compound, case, functional, remark, Bader charge of Hf (ground state) [e], "Bader charge of Hf (with the core hole, counting its charge) [e]"
bare monoclinic HfO2(001), "surface Hf atom (bonded to 4 O, and to O of the adsorbate; 0.8 Å below the adsorbate-free surface's top heavy atom) beside intact adsorbed acetic acid, coverage 0.95 per nm²", r2SCAN on r2SCAN+rVV10 geometries, "the surface is metastable, as it has a lower form; at best metastable, as a reacted form is lower; a bond of the surface opens", 2.56, 2.71